Computed values

Q: What does GGA-PBE give for Sr substituting for Ba in BaMn2Sb2 [I4/mmm] (1 in 5)?
A: The maximum site-projected spin moment is 3.635 μ_B.

Q: What does GGA-PBEsol give for SrMnO3 [I4/mcm]?
A: The maximum site-projected spin moment is 2.459 μ_B.
In the lab, SrMnO3 (cubic, Pm-3m) shows an ordered moment of 2.6 μB (for Mn, 77 K).